First-principles data

[r2SCAN+rVV10 and r2SCAN] As1 In3 P2 (Cc, no. 9): stiffness matrix element C44 = 28.1 GPa, stiffness matrix element C55 = 28.0 GPa, stiffness matrix element C66 = 35.6 GPa, stiffness matrix element C15 = 10.7 GPa, stiffness matrix element C25 = -10.7 GPa, stiffness matrix element C35 = -0.1 GPa
[r2SCAN+rVV10 and r2SCAN] As1 Ba2 Bi1 Ca2 O1 (I4mm, no. 107): stiffness matrix element C11 = 91.0 GPa, stiffness matrix element C12 = 34.0 GPa, stiffness matrix element C13 = 22.4 GPa, stiffness matrix element C33 = 76.3 GPa, stiffness matrix element C44 = 22.2 GPa, stiffness matrix element C66 = 54.3 GPa